First-principles data

Q: What does HSE06 give for W2Mo (Cmmm)?
A: The density of states within about 0.2 eV of the Fermi level is 0.362 states/eV per atom.